Formula & Space group & Theory & Remark & Ordinary weak-field Hall coefficient at 295 K (negative if electron-like) (field along a) [×10⁻¹⁰ m³/C] & Ordinary weak-field Hall coefficient at 295 K (negative if electron-like) (field along c) [×10⁻¹⁰ m³/C] & Ordinary weak-field Hall coefficient at 295 K (negative if electron-like) (averaged over directions) [×10⁻¹⁰ m³/C] & Phonon-limited Hall mobility at 295 K (from the means over directions) [cm²/(V s)] \\
\hline
Al3Ir & P63/mmc & r2SCAN + Boltzmann transport with electron-phonon scattering & this method missed its lab check on Hall coefficients for a constant mean free path & 22.9 & 33.0 & 26.3 & 100 \\